First-principles data

cubic niobium monocarbide (space group Fm-3m), substitutional Ir impurity at the Nb site / r2SCAN meta-GGA (remark: not checked against measurements) / Ir impurity formation energy, referenced to bulk Ir and bulk Nb: 4.13 eV